Simulation summary

AM05 gives AgHg2AlSe3S (space group Cm) (remark: doubtful: it includes the strain energy of another functional's geometry) a ΔEf of -0.39 eV atom⁻¹.
DFT (PBEsol) gives Al1 Ni1 Pt2 (space group P4/mmm, No. 123) a ΔEf of -0.68 eV atom⁻¹.